beta-Si3N4, Si-site C, atoms exchanged with reservoirs of the pure elements; r2SCAN with HSE06 band edges (remark: not checked against measurements); formation energy with the Fermi level at midgap 5.97 eV; favoured charge state with the Fermi energy at the middle of the band gap 0.00 e